Computed values

Hg2Cd4TeSSe4 in Cm was studied in optB86b-vdW (remark: doubtful: it includes the strain energy of another functional's geometry), where its formation energy referenced to the P3m1 phases of HgCd2SSe2 and HgCd2TeSe2 equals 0.586 meV per atom.